Calculated properties

Within DFT (PBE), cubic scandium monoselenide (Fm-3m) (same cell size and shape as LaSe) is found to have an average DOS within approximately ±0.2 eV of the Fermi level of 1.182 states/eV per atom and a Fermi-surface average of vF of 3.767 10⁵ m/s.